RPBE run on RuAl (Pm-3m), Sb on Al's site (remark: not checked against measurements) finished: formation energy relative to the most stable Sb site in the extreme Ru-rich limit, where a native defect has zero formation energy = 0.00 eV, formation energy relative to the most stable Sb site in the extreme Al-rich limit, where a native defect has zero formation energy = 0.00 eV, ΔEf relative to the most stable Sb site (midpoint chemical potentials) = 0.00 eV